formula, space group, method, remark, net magnetic moment μ [μ_B/atom]
TiLa15Ba8O32, "C2/m, no. 12", DFT-r2SCAN, the magnetic order is undecided, 0.02
Ni4SrO8, "P-1, no. 2", r2SCAN+U, -, 0.00
Ni15Sr2Li2, "R-3m, no. 166", DFT-r2SCAN, -, 0.42
SiSe, Pnma, vdW-DF3-opt2, -, 0.00
spinel Al5MgO7N, "R3m, no. 160", DFT-r2SCAN, -, 0.00
FeZnB4C16N16, "P-3m1, no. 164", r2SCAN+rVV10, -, 0.00
Zr6MnBi2, P-62m, DFT-r2SCAN, -, 0.00
Ta8BiLa7O8N16, "Fmm2, no. 42", DFT-HSE06, -, 0.00